Calculated properties

DFT (r2SCAN) run on CaIr₃Ga₂ (P6/mmm) finished: density ρ = 12.16 g/cc, energy of cohesion = 5.41 eV per atom, N(E_F) = 0.597 per eV per atom
DFT (r2SCAN) run on TiVB2 (Amm2) finished: density ρ = 5.14 g/cc, energy above the lowest-energy combination of other phases = 17 meV atom⁻¹, energy of cohesion = 6.33 eV per atom, N(E_F) = 0.47 per eV per atom
DFT (r2SCAN) run on La₁₂Ni₅Bi (Immm) finished: density ρ = 6.80 g/cc, energy above the lowest-energy combination of other phases = 16 meV atom⁻¹, energy of cohesion = 4.36 eV per atom, N(E_F) = 0.91 per eV per atom
r2SCAN+rVV10 run on Na3InCl6 (P-31c) finished: density ρ = 2.67 g/cc, energy above the lowest-energy combination of other phases = -4 meV atom⁻¹, energy of cohesion = 3.26 eV per atom
r2SCAN+rVV10 run on Mg₃O₂(OH)₂ (P3̄m1) finished: density ρ = 3.03 g/cc, energy above the lowest-energy combination of other phases = 18 meV atom⁻¹, energy of cohesion = 4.78 eV per atom
DFT (r2SCAN) run on Zn₂As₂O₇ (C2/m) finished: density ρ = 4.99 g/cc, energy above the lowest-energy combination of other phases = 10 meV atom⁻¹, energy of cohesion = 4.07 eV per atom
DFT (r2SCAN) run on NiHf₂N₂ (P3̄m1) finished: density ρ = 10.33 g/cc, energy above the lowest-energy combination of other phases = 532 meV atom⁻¹, energy of cohesion = 6.42 eV per atom, N(E_F) = 0.32 per eV per atom
DFT (r2SCAN) run on Hf₂Mn₃Ge (P6₃/mmc) finished: density ρ = 10.23 g/cc, energy above the lowest-energy combination of other phases = 50 meV atom⁻¹, energy of cohesion = 4.74 eV per atom, N(E_F) = 0.47 per eV per atom
DFT (r2SCAN) run on TaAu4 (I4/m) finished: density ρ = 18.60 g/cc, energy above the lowest-energy combination of other phases = 85 meV atom⁻¹, energy of cohesion = 4.31 eV per atom, N(E_F) = 0.65 per eV per atom
DFT (r2SCAN) run on MnCo (P4/mmm) finished: density ρ = 7.99 g/cc, energy above the lowest-energy combination of other phases = 122 meV atom⁻¹, energy of cohesion = 4.04 eV per atom, N(E_F) = 0.49 per eV per atom
DFT (r2SCAN) run on Ba3Ga2O5F2 (I4/mmm) finished: density ρ = 6.31 g/cc, energy above the lowest-energy combination of other phases = 66 meV atom⁻¹, energy of cohesion = 5.22 eV per atom
DFT (r2SCAN) run on Ca₂Cu₆P₅ (I4/mmm) finished: density ρ = 5.27 g/cc, energy above the lowest-energy combination of other phases = 1 meV atom⁻¹, energy of cohesion = 3.98 eV per atom, N(E_F) = 0.17 per eV per atom